We ran r²SCAN on Na in Cu at 750 K and found that its free energy of segregation to grain boundaries is -0.743 eV, its segregation energy at the deepest site is -0.889 eV and its volume added per dissolved atom is 7.10 Å³.
When Cd in Al at 500 K is calculated with r²SCAN, the free energy of segregation to grain boundaries is -0.370 eV, the segregation energy at the deepest site is -0.544 eV and the volume added per dissolved atom is 7.15 Å³.
When La solute in Cu at 550 K is calculated with r²SCAN, the free energy of segregation to grain boundaries is -1.92 eV, the segregation energy at the deepest site is -2.42 eV and the volume added per dissolved atom is 22.4 Å³.
When Cu in Pt at 900 K is calculated with r²SCAN, the free energy of segregation to grain boundaries is 0.132 eV, the segregation energy at the deepest site is -0.037 eV and the volume added per dissolved atom is -3.27 Å³.
We ran r²SCAN on Hg solute in Ag at 550 K and found that its free energy of segregation to grain boundaries is -0.143 eV, its segregation energy at the deepest site is -0.223 eV and its volume added per dissolved atom is 4.00 Å³.
We ran r²SCAN on Ge solute in Al at 900 K and found that its free energy of segregation to grain boundaries is -0.377 eV, its segregation energy at the deepest site is -0.427 eV and its volume added per dissolved atom is 1.99 Å³.
When Zn solute in Al at 550 K is calculated with r²SCAN, the free energy of segregation to grain boundaries is -0.161 eV, the segregation energy at the deepest site is -0.212 eV and the volume added per dissolved atom is -1.00 Å³.
When In solute in Al at 500 K is calculated with r²SCAN, the free energy of segregation to grain boundaries is -0.493 eV, the segregation energy at the deepest site is -0.772 eV and the volume added per dissolved atom is 9.99 Å³.
We ran r²SCAN on Ge solute in Ag at 800 K and found that its free energy of segregation to grain boundaries is -0.226 eV, its segregation energy at the deepest site is -0.431 eV and its volume added per dissolved atom is 0.09 Å³.
We ran r²SCAN on Ni solute in Cu at 400 K and found that its free energy of segregation to grain boundaries is -0.026 eV, its segregation energy at the deepest site is -0.027 eV and its volume added per dissolved atom is -1.34 Å³.
We ran r²SCAN on K solute in Cu at 900 K and found that its free energy of segregation to grain boundaries is -1.79 eV, its segregation energy at the deepest site is -1.99 eV and its volume added per dissolved atom is 16.7 Å³.
When Re solute in Cu at 400 K is calculated with r²SCAN, the free energy of segregation to grain boundaries is -0.270 eV, the segregation energy at the deepest site is -0.362 eV and the volume added per dissolved atom is 4.50 Å³.
When Co solute in Ni at 750 K is calculated with r²SCAN, the free energy of segregation to grain boundaries is -0.088 eV, the segregation energy at the deepest site is -0.047 eV and the volume added per dissolved atom is 0.171 Å³.
We ran r²SCAN on Na solute in Ni at 900 K and found that its free energy of segregation to grain boundaries is -0.904 eV, its segregation energy at the deepest site is -1.01 eV and its volume added per dissolved atom is 5.85 Å³.
We ran r²SCAN on N in Ag at 450 K and found that its free energy of segregation to grain boundaries is -0.309 eV, its segregation energy at the deepest site is -0.578 eV and its volume added per dissolved atom is 11.4 Å³.
We ran r²SCAN on O solute in Cu at 400 K and found that its free energy of segregation to grain boundaries is -0.897 eV, its segregation energy at the deepest site is -1.21 eV and its volume added per dissolved atom is 11.5 Å³.
When V solute in Al at 600 K is calculated with r²SCAN, the free energy of segregation to grain boundaries is -0.213 eV, the segregation energy at the deepest site is -0.367 eV and the volume added per dissolved atom is -3.06 Å³.
We ran r²SCAN on Rh solute in Cu at 400 K and found that its free energy of segregation to grain boundaries is -0.132 eV, its segregation energy at the deepest site is -0.247 eV and its volume added per dissolved atom is 2.98 Å³.
We ran r²SCAN on Y solute in Cu at 900 K and found that its free energy of segregation to grain boundaries is -1.37 eV, its segregation energy at the deepest site is -1.65 eV and its volume added per dissolved atom is 16.6 Å³.
When Te solute in Cu at 650 K is calculated with r²SCAN, the free energy of segregation to grain boundaries is -0.961 eV, the segregation energy at the deepest site is -1.24 eV and the volume added per dissolved atom is 13.4 Å³.
We ran r²SCAN on Cl solute in Cu at 550 K and found that its free energy of segregation to grain boundaries is -1.09 eV, its segregation energy at the deepest site is -1.34 eV and its volume added per dissolved atom is 8.57 Å³.
We ran r²SCAN on Se solute in Al at 500 K and found that its free energy of segregation to grain boundaries is -0.844 eV, its segregation energy at the deepest site is -1.22 eV and its volume added per dissolved atom is 5.96 Å³.
We ran r²SCAN on Hg solute in Cu at 600 K and found that its free energy of segregation to grain boundaries is -0.527 eV, its segregation energy at the deepest site is -0.887 eV and its volume added per dissolved atom is 9.76 Å³.
We ran r²SCAN on F solute in Al at 600 K and found that its free energy of segregation to grain boundaries is -0.747 eV, its segregation energy at the deepest site is -0.688 eV and its volume added per dissolved atom is 4.63 Å³.
When O solute in Al at 500 K is calculated with r²SCAN, the free energy of segregation to grain boundaries is -0.231 eV, the segregation energy at the deepest site is -0.207 eV and the volume added per dissolved atom is 9.61 Å³.
When Te solute in Ag at 450 K is calculated with r²SCAN, the free energy of segregation to grain boundaries is -0.405 eV, the segregation energy at the deepest site is -0.598 eV and the volume added per dissolved atom is 11.7 Å³.
We ran r²SCAN on Nb solute in Cu at 800 K and found that its free energy of segregation to grain boundaries is -0.675 eV, its segregation energy at the deepest site is -0.826 eV and its volume added per dissolved atom is 8.15 Å³.